Q: What does PBEsol (partly with r2SCAN force constants) + T-matrix and Boltzmann transport give for Ga on Ge's site in diamond-cubic Ge (Fd-3m) (charge -1, no free-carrier scattering, 1e20 defects/cm³) (remark: the same calculation in r2SCAN missed its lab check on dopants that give free carriers; the host's gap nearly or wholly closes in this functional)?
A: The mode-averaged phonon-defect scattering rate at ν = 0.5 THz is 0.0047 ns⁻¹, the mode-averaged phonon-defect scattering rate at ν = 1 THz is 0.084 ns⁻¹, the mode-averaged phonon-defect scattering rate at ν = 1.5 THz is 0.85 ns⁻¹, the mode-averaged phonon-defect scattering rate at ν = 2 THz is 9.7 ns⁻¹, the mode-averaged phonon-defect scattering rate at ν = 3 THz is 10 ns⁻¹ and the mode-averaged phonon-defect scattering rate at ν = 4 THz is 0.42 ns⁻¹.

Q: What does PBEsol (partly with r2SCAN force constants) + T-matrix and Boltzmann transport give for Ti on Ga's site in zinc-blende GaP (F-43m) (charge +1, no free-carrier scattering, 1e20 defects/cm³) (remark: the same calculation in r2SCAN missed its lab check on dopants that give free carriers; the defect's scattering is probably a little low; from a small supercell, whose images affect the defect strongly)?
A: The mode-averaged phonon-defect scattering rate at ν = 0.5 THz is 0.035 ns⁻¹, the mode-averaged phonon-defect scattering rate at ν = 1 THz is 0.68 ns⁻¹, the mode-averaged phonon-defect scattering rate at ν = 1.5 THz is 4.8 ns⁻¹, the mode-averaged phonon-defect scattering rate at ν = 2 THz is 23 ns⁻¹ and the mode-averaged phonon-defect scattering rate at ν = 3 THz is 54 ns⁻¹.

Q: What does HSE06 (partly with r2SCAN force constants) + T-matrix and Boltzmann transport give for a Be-for-Ga substitution (Be_Ga) in wurtzite gallium nitride (charge -1, no free-carrier scattering, 1e20 defects/cm³) (remark: the same calculation in r2SCAN missed its lab check on dopants that give free carriers; the defect's scattering is probably a little low)?
A: The mode-averaged phonon-defect scattering rate at ν = 1 THz is 0.037 ns⁻¹, the mode-averaged phonon-defect scattering rate at ν = 1.5 THz is 0.18 ns⁻¹, the mode-averaged phonon-defect scattering rate at ν = 2 THz is 0.57 ns⁻¹, the mode-averaged phonon-defect scattering rate at ν = 3 THz is 2.7 ns⁻¹, the mode-averaged phonon-defect scattering rate at ν = 4 THz is 9.9 ns⁻¹ and the mode-averaged phonon-defect scattering rate at ν = 6 THz is 53 ns⁻¹.

Task: estimate the r2SCAN + T-matrix and Boltzmann transport result for an As-for-O substitution (As_O) in β-gallium oxide (threefold (two tetrahedral Ga neighbors) O site, charge -1, As relaxed off the site, no free-carrier scattering, 1e20 defects/cm³) (remark: this method missed its lab check on dopants that give free carriers; the defect's scattering is probably a little low).
Answer: mode-averaged phonon-defect scattering rate at ν = 1.5 THz 10 ns⁻¹, mode-averaged phonon-defect scattering rate at ν = 2 THz 79 ns⁻¹, mode-averaged phonon-defect scattering rate at ν = 3 THz 120 ns⁻¹, mode-averaged phonon-defect scattering rate at ν = 4 THz 130 ns⁻¹ and mode-averaged phonon-defect scattering rate at ν = 6 THz 110 ns⁻¹

Q: What does r2SCAN + T-matrix and Boltzmann transport give for Cr on C's site in C (Fd-3m) (neutral, 2 unpaired electrons, 1e20 defects/cm³) (remark: this method missed its lab check; leaves out scattering by the defect's spin or reorientation)?
A: The mode-averaged phonon-defect scattering rate at ν = 4 THz is 1.6 ns⁻¹, the mode-averaged phonon-defect scattering rate at ν = 6 THz is 39 ns⁻¹, the mode-averaged phonon-defect scattering rate at ν = 8 THz is 480 ns⁻¹, the mode-averaged phonon-defect scattering rate at ν = 12 THz is 69 ns⁻¹, the mode-averaged phonon-defect scattering rate at ν = 16 THz is 150 ns⁻¹ and the mode-averaged phonon-defect scattering rate at ν = 24 THz is 110 ns⁻¹.

Q: What does PBEsol (partly with r2SCAN force constants) + T-matrix and Boltzmann transport give for a Nb-for-Ge substitution (Nb_Ge) in zinc-blende Ge₀.₅Si₀.₅ (ordered model, charge -1, 2 unpaired electrons, no free-carrier scattering, 1e20 defects/cm³) (remark: the same calculation in r2SCAN missed its lab check on dopants that give free carriers; leaves out scattering by the defect's spin or reorientation; from a small supercell, whose images affect the defect strongly; the real, disordered material conducts heat much less well)?
A: The mode-averaged phonon-defect scattering rate at ν = 0.5 THz is 0.061 ns⁻¹, the mode-averaged phonon-defect scattering rate at ν = 1 THz is 1.1 ns⁻¹, the mode-averaged phonon-defect scattering rate at ν = 1.5 THz is 8.1 ns⁻¹, the mode-averaged phonon-defect scattering rate at ν = 2 THz is 160 ns⁻¹, the mode-averaged phonon-defect scattering rate at ν = 3 THz is 90 ns⁻¹ and the mode-averaged phonon-defect scattering rate at ν = 4 THz is 73 ns⁻¹.

Q: What does HSE06 (partly with r2SCAN force constants) + T-matrix and Boltzmann transport give for a Pt-for-Sn substitution (Pt_Sn) in rutile tin dioxide (No. 136) (neutral, 1e20 defects/cm³) (remark: the same calculation in r2SCAN missed its lab check)?
A: The mode-averaged phonon-defect scattering rate at ν = 1.5 THz is 0.48 ns⁻¹, the mode-averaged phonon-defect scattering rate at ν = 2 THz is 1.4 ns⁻¹, the mode-averaged phonon-defect scattering rate at ν = 3 THz is 8.5 ns⁻¹, the mode-averaged phonon-defect scattering rate at ν = 4 THz is 29 ns⁻¹, the mode-averaged phonon-defect scattering rate at ν = 6 THz is 26 ns⁻¹ and the mode-averaged phonon-defect scattering rate at ν = 8 THz is 60 ns⁻¹.

Q: What does r2SCAN + T-matrix and Boltzmann transport give for a Sb-for-In substitution (Sb_In) in ZB indium phosphide (neutral, 1e20 defects/cm³) (remark: this method missed its lab check)?
A: The mode-averaged phonon-defect scattering rate at ν = 0.5 THz is 1.3 ns⁻¹, the mode-averaged phonon-defect scattering rate at ν = 1 THz is 72 ns⁻¹, the mode-averaged phonon-defect scattering rate at ν = 1.5 THz is 160 ns⁻¹, the mode-averaged phonon-defect scattering rate at ν = 2 THz is 54 ns⁻¹ and the mode-averaged phonon-defect scattering rate at ν = 3 THz is 24 ns⁻¹.

Task: estimate the r2SCAN + T-matrix and Boltzmann transport result for an In-for-B substitution (In_B) in cubic boron arsenide (neutral, 1e20 defects/cm³) (remark: this method missed its lab check).
Answer: mode-averaged phonon-defect scattering rate at ν = 1.5 THz 1.0 ns⁻¹, mode-averaged phonon-defect scattering rate at ν = 2 THz 6.2 ns⁻¹, mode-averaged phonon-defect scattering rate at ν = 3 THz 300 ns⁻¹, mode-averaged phonon-defect scattering rate at ν = 4 THz 63 ns⁻¹, mode-averaged phonon-defect scattering rate at ν = 6 THz 67 ns⁻¹ and mode-averaged phonon-defect scattering rate at ν = 8 THz 49 ns⁻¹

Task: estimate the PBEsol (partly with r2SCAN force constants) + T-matrix and Boltzmann transport result for a Ga-for-In substitution (Ga_In) in cubic indium oxide (S6-symmetric In site, neutral, 1e20 defects/cm³) (remark: the same calculation in r2SCAN missed its lab check).
Answer: mode-averaged phonon-defect scattering rate at ν = 0.5 THz 0.0050 ns⁻¹, mode-averaged phonon-defect scattering rate at ν = 1 THz 0.084 ns⁻¹, mode-averaged phonon-defect scattering rate at ν = 1.5 THz 0.48 ns⁻¹, mode-averaged phonon-defect scattering rate at ν = 2 THz 1.8 ns⁻¹, mode-averaged phonon-defect scattering rate at ν = 3 THz 17 ns⁻¹ and mode-averaged phonon-defect scattering rate at ν = 4 THz 23 ns⁻¹

Q: What does r2SCAN + T-matrix and Boltzmann transport give for Mo at an interstitial site (Moᵢ) in silicon-I (neutral, 1e20 defects/cm³) (remark: this method missed its lab check)?
A: The mode-averaged phonon-defect scattering rate at ν = 1 THz is 0.35 ns⁻¹, the mode-averaged phonon-defect scattering rate at ν = 1.5 THz is 2.1 ns⁻¹, the mode-averaged phonon-defect scattering rate at ν = 2 THz is 7.8 ns⁻¹, the mode-averaged phonon-defect scattering rate at ν = 3 THz is 61 ns⁻¹, the mode-averaged phonon-defect scattering rate at ν = 4 THz is 160 ns⁻¹ and the mode-averaged phonon-defect scattering rate at ν = 6 THz is 190 ns⁻¹.

Task: estimate the HSE06 (partly with r2SCAN force constants) + T-matrix and Boltzmann transport result for Sc on Zn's site in wurtzite ZnO (P63mc) (charge +1, no free-carrier scattering, 1e20 defects/cm³) (remark: the same calculation in r2SCAN missed its lab check on dopants that give free carriers; the defect's scattering is probably a little low; the longest shear waves are probably too slow).
Answer: mode-averaged phonon-defect scattering rate at ν = 0.5 THz 0.034 ns⁻¹ and mode-averaged phonon-defect scattering rate at ν = 1 THz 0.33 ns⁻¹

Q: What does r2SCAN + T-matrix and Boltzmann transport give for Mg on In's site in ZnInGaO4 (R3m) (ordered model, charge +1, no free-carrier scattering, 1e20 defects/cm³) (remark: this method missed its lab check on dopants that give free carriers; the defect's scattering is probably a little low; the real, disordered material conducts heat much less well)?
A: The mode-averaged phonon-defect scattering rate at ν = 0.5 THz is 0.087 ns⁻¹, the mode-averaged phonon-defect scattering rate at ν = 1 THz is 1.4 ns⁻¹, the mode-averaged phonon-defect scattering rate at ν = 1.5 THz is 8.6 ns⁻¹, the mode-averaged phonon-defect scattering rate at ν = 2 THz is 24 ns⁻¹, the mode-averaged phonon-defect scattering rate at ν = 3 THz is 65 ns⁻¹ and the mode-averaged phonon-defect scattering rate at ν = 4 THz is 92 ns⁻¹.

Task: estimate the r2SCAN + T-matrix and Boltzmann transport result for Au at an interstitial site (Auᵢ) in 3C-silicon carbide (No. 216) (charge +1, no free-carrier scattering, 1e20 defects/cm³) (remark: this method missed its lab check on dopants that give free carriers; the defect's scattering is probably a little low).
Answer: mode-averaged phonon-defect scattering rate at ν = 2 THz 94 ns⁻¹, mode-averaged phonon-defect scattering rate at ν = 3 THz 430 ns⁻¹, mode-averaged phonon-defect scattering rate at ν = 4 THz 93 ns⁻¹, mode-averaged phonon-defect scattering rate at ν = 6 THz 47 ns⁻¹, mode-averaged phonon-defect scattering rate at ν = 8 THz 150 ns⁻¹ and mode-averaged phonon-defect scattering rate at ν = 12 THz 210 ns⁻¹

Q: What does PBEsol (partly with r2SCAN force constants) + T-matrix and Boltzmann transport give for H at an interstitial site (Hᵢ) in alpha-beryllium oxide (charge +1, no free-carrier scattering, 1e20 defects/cm³) (remark: the same calculation in r2SCAN missed its lab check on dopants that give free carriers; the defect's scattering is probably a little low; rough, as an atom is too loosely held to be harmonic)?
A: The mode-averaged phonon-defect scattering rate at ν = 3 THz is 200 ns⁻¹, the mode-averaged phonon-defect scattering rate at ν = 4 THz is 370 ns⁻¹, the mode-averaged phonon-defect scattering rate at ν = 6 THz is 58 ns⁻¹, the mode-averaged phonon-defect scattering rate at ν = 8 THz is 40 ns⁻¹, the mode-averaged phonon-defect scattering rate at ν = 12 THz is 84 ns⁻¹ and the mode-averaged phonon-defect scattering rate at ν = 16 THz is 130 ns⁻¹.

Q: What does HSE06 (partly with r2SCAN force constants) + T-matrix and Boltzmann transport give for a Ru-for-Al substitution (Ru_Al) in wurtzite aluminum nitride (charge +1, no free-carrier scattering, 1e20 defects/cm³) (remark: the same calculation in r2SCAN missed its lab check on dopants that give free carriers; the defect's scattering is probably a little low; from a small supercell, whose images affect the defect strongly)?
A: The mode-averaged phonon-defect scattering rate at ν = 2 THz is 4.4 ns⁻¹, the mode-averaged phonon-defect scattering rate at ν = 3 THz is 240 ns⁻¹, the mode-averaged phonon-defect scattering rate at ν = 4 THz is 180 ns⁻¹, the mode-averaged phonon-defect scattering rate at ν = 6 THz is 93 ns⁻¹, the mode-averaged phonon-defect scattering rate at ν = 8 THz is 82 ns⁻¹ and the mode-averaged phonon-defect scattering rate at ν = 12 THz is 84 ns⁻¹.

Q: What does r2SCAN + T-matrix and Boltzmann transport give for As at an interstitial site (Asᵢ) in c-boron nitride (charge +3, no free-carrier scattering, 1e20 defects/cm³) (remark: this method missed its lab check on dopants that give free carriers; the defect's scattering is probably a little low)?
A: The mode-averaged phonon-defect scattering rate at ν = 3 THz is 2.5 ns⁻¹, the mode-averaged phonon-defect scattering rate at ν = 4 THz is 9.6 ns⁻¹, the mode-averaged phonon-defect scattering rate at ν = 6 THz is 110 ns⁻¹, the mode-averaged phonon-defect scattering rate at ν = 8 THz is 700 ns⁻¹, the mode-averaged phonon-defect scattering rate at ν = 12 THz is 390 ns⁻¹ and the mode-averaged phonon-defect scattering rate at ν = 16 THz is 200 ns⁻¹.

Q: What does HSE06 (partly with r2SCAN force constants) + T-matrix and Boltzmann transport give for Zn on In's site in zinc-blende InAs (F-43m) (charge -1, no free-carrier scattering, 1e20 defects/cm³) (remark: the same calculation in r2SCAN missed its lab check on dopants that give free carriers; the defect's scattering is probably a little low; the change in the bonds probably reaches beyond the atoms calculated)?
A: The mode-averaged phonon-defect scattering rate at ν = 0.5 THz is 0.017 ns⁻¹, the mode-averaged phonon-defect scattering rate at ν = 1 THz is 0.43 ns⁻¹, the mode-averaged phonon-defect scattering rate at ν = 1.5 THz is 6.1 ns⁻¹ and the mode-averaged phonon-defect scattering rate at ν = 2 THz is 23 ns⁻¹.

Task: estimate the r2SCAN + T-matrix and Boltzmann transport result for a Sb-for-P substitution (Sb_P) in zinc-blende boron phosphide (neutral, 1e20 defects/cm³) (remark: this method missed its lab check).
Answer: mode-averaged phonon-defect scattering rate at ν = 1.5 THz 0.36 ns⁻¹, mode-averaged phonon-defect scattering rate at ν = 2 THz 1.4 ns⁻¹, mode-averaged phonon-defect scattering rate at ν = 3 THz 14 ns⁻¹, mode-averaged phonon-defect scattering rate at ν = 4 THz 200 ns⁻¹, mode-averaged phonon-defect scattering rate at ν = 6 THz 120 ns⁻¹ and mode-averaged phonon-defect scattering rate at ν = 8 THz 82 ns⁻¹

Task: estimate the HSE06 (partly with r2SCAN force constants) + T-matrix and Boltzmann transport result for a vanadium-for-Al substitution in sapphire (alumina) (charge -1, 3 unpaired electrons, no free-carrier scattering, 1e20 defects/cm³) (remark: the same calculation in r2SCAN missed its lab check on dopants that give free carriers; the defect's scattering is probably a little low; leaves out scattering by the defect's spin or reorientation).
Answer: mode-averaged phonon-defect scattering rate at ν = 2 THz 0.25 ns⁻¹, mode-averaged phonon-defect scattering rate at ν = 3 THz 1.4 ns⁻¹, mode-averaged phonon-defect scattering rate at ν = 4 THz 5.3 ns⁻¹, mode-averaged phonon-defect scattering rate at ν = 6 THz 51 ns⁻¹, mode-averaged phonon-defect scattering rate at ν = 8 THz 87 ns⁻¹ and mode-averaged phonon-defect scattering rate at ν = 12 THz 100 ns⁻¹

Task: estimate the PBEsol (partly with r2SCAN force constants) + T-matrix and Boltzmann transport result for a Fe-for-Ga substitution (Fe_Ga) in zinc-blende gallium arsenide (neutral, 5 unpaired electrons, 1e20 defects/cm³) (remark: the same calculation in r2SCAN missed its lab check; leaves out scattering by the defect's spin or reorientation; the change in the bonds probably reaches beyond the atoms calculated).
Answer: mode-averaged phonon-defect scattering rate at ν = 0.5 THz 0.030 ns⁻¹, mode-averaged phonon-defect scattering rate at ν = 1 THz 0.60 ns⁻¹, mode-averaged phonon-defect scattering rate at ν = 1.5 THz 4.3 ns⁻¹, mode-averaged phonon-defect scattering rate at ν = 2 THz 16 ns⁻¹, mode-averaged phonon-defect scattering rate at ν = 3 THz 28 ns⁻¹ and mode-averaged phonon-defect scattering rate at ν = 4 THz 5.6 ns⁻¹

Q: What does HSE06 (partly with r2SCAN force constants) + T-matrix and Boltzmann transport give for Sb on Ge's site in rutile GeO2 (P42/mnm) (charge +1, no free-carrier scattering, 1e20 defects/cm³) (remark: the same calculation in r2SCAN missed its lab check on dopants that give free carriers; the defect's scattering is probably a little low)?
A: The mode-averaged phonon-defect scattering rate at ν = 1.5 THz is 0.13 ns⁻¹, the mode-averaged phonon-defect scattering rate at ν = 2 THz is 0.41 ns⁻¹, the mode-averaged phonon-defect scattering rate at ν = 3 THz is 2.5 ns⁻¹, the mode-averaged phonon-defect scattering rate at ν = 4 THz is 22 ns⁻¹, the mode-averaged phonon-defect scattering rate at ν = 6 THz is 27 ns⁻¹ and the mode-averaged phonon-defect scattering rate at ν = 8 THz is 22 ns⁻¹.

Task: estimate the r2SCAN + T-matrix and Boltzmann transport result for a Ga-for-Mg substitution (Ga_Mg) in rock-salt magnesium oxide (charge +1, no free-carrier scattering, 1e20 defects/cm³) (remark: this method missed its lab check on dopants that give free carriers; the defect's scattering is probably a little low).
Answer: mode-averaged phonon-defect scattering rate at ν = 2 THz 0.35 ns⁻¹, mode-averaged phonon-defect scattering rate at ν = 3 THz 2.3 ns⁻¹, mode-averaged phonon-defect scattering rate at ν = 4 THz 13 ns⁻¹, mode-averaged phonon-defect scattering rate at ν = 6 THz 170 ns⁻¹, mode-averaged phonon-defect scattering rate at ν = 8 THz 59 ns⁻¹ and mode-averaged phonon-defect scattering rate at ν = 12 THz 74 ns⁻¹

Q: What does HSE06 (partly with r2SCAN force constants) + T-matrix and Boltzmann transport give for a Zn-for-Al substitution (Zn_Al) in zinc-blende aluminum antimonide (charge -1, no free-carrier scattering, 1e20 defects/cm³) (remark: the same calculation in r2SCAN missed its lab check on dopants that give free carriers; the defect's scattering is probably a little low)?
A: The mode-averaged phonon-defect scattering rate at ν = 0.5 THz is 0.011 ns⁻¹, the mode-averaged phonon-defect scattering rate at ν = 1 THz is 0.32 ns⁻¹, the mode-averaged phonon-defect scattering rate at ν = 1.5 THz is 11 ns⁻¹, the mode-averaged phonon-defect scattering rate at ν = 2 THz is 39 ns⁻¹ and the mode-averaged phonon-defect scattering rate at ν = 3 THz is 25 ns⁻¹.